First-principles data

rev-vdW-DF2 predicts that a bilayer of H-MoSeTe (Se-Mo-Te from the bottom) in AbA AbA stacking (sites lettered from the bottom, anions in capitals) (remark: not checked against measurements; sensitive to the choice of valence shells) has a stacking energy relative to AbA BcB of 89.18 meV per unit cell and a perpendicular distance between facing atomic planes of neighbouring layers of 3.941 angstrom.
optB86b-vdW predicts that a bilayer of H-MoSTe (S-Mo-Te from the bottom) midway between AbA BcB and AbA CaC stacking (stacking order: bottom → top, anions: uppercase) (remark: not checked against measurements; rough, as the gap is nearly or fully closed; sensitive to the choice of valence shells) has a stacking energy relative to AbA BcB of 26.99 meV per unit cell and a perpendicular distance between facing atomic planes of neighbouring layers of 3.334 angstrom.